Simulation summary

[PET-MAD (a learned potential)] Σ17(530) grain boundary in Cu with C in hole 2 and O in hole 3 and C for its roomy atom: segregation energy per defect = -0.969 eV, boundary energy = -0.345 J/m², excess volume = 0.898 Å
[r2SCAN (relaxing)] a Σ3(112) grain boundary in Cu with its roomy atom taken out: segregation energy per defect = -0.98 eV, boundary energy = 0.864 J/m², excess volume = 0.198 Å, specific resistance = 0.1291 fΩ m²
[PET-MAD (a learned potential)] (11-21) ruthenium grain boundary with sulfur in interstice 2 and the host atom removed from the spacious site: segregation energy per defect = -1.73 eV, boundary energy = -0.246 J/m², excess volume = 0.612 Å
[r2SCAN] (20-21) grain boundary in ruthenium with sulfur filling interstice 1 and oxygen replacing the host atom at the open site: segregation energy per defect = -1.67 eV, boundary energy = -1.21 J/m², excess volume = 1.03 Å, specific resistance = 0.9245 fΩ m²